Calculations on interstitial H near the interface between nitrided SiO₂ and the polar faces of 4H-SiC (4.9 Å into the 4H-SiC from interface 1, the Si face, (0001), of 4H-SiC against nitrided SiO2, bonded to 1 C + 1 Si at charge +1, bonded to 2 Si at charge -1) with HSE06 (remark: one site in one model; its depth differs with its charge; this method missed its lab check) yield a (+1/-1) charge transition level above the VBM of 4H-SiC of 1.97 eV, a +1/-1 defect level measured down from the conduction-band bottom of 4H-SiC of 1.17 eV, an E_t − E_v (+1/-1), a-SiO₂ of 4.47 eV and a separation between the amorphous SiO₂ conduction-band edge and the +1/-1 trap level, E_C − E_t of 3.00 eV.